DFT results

DD-RSH-CAM predicts that interstitial Au in alpha-GeTe in R3m has a nearest-neighbour Au–Ge distance, charge state -1 of 2.46 Å.